Simulation summary

| Compound | Space group | Theory | Shear modulus [GPa] | Young's modulus [GPa] |
|---|---|---|---|---|
| CaPt2Al2 | I4/mmm | DFT (r2SCAN) | 33 | 91 |